DFT results

[rev-vdW-DF2] α-cristobalite SiO2(101) with 4.9 single silanols per nm², band of the antisymmetric C-H stretch of CH3 bonded to N (the 3rd highest in wavenumber of 3 such; one mode per cell) at the reacting site after the step Hf-O-H* + SiH(NMe2)3 → Hf-O-SiH(NMe2)2* + HNMe2 (earlier: HfCl4 binds at O-H and loses Cl as HCl, then H2O replaces the grafted group's Cl with OH, releasing HCl (three times)), 1.6 nm² cell (remark: the product may have lower forms): mean length of the stretching bonds = 1.107 Å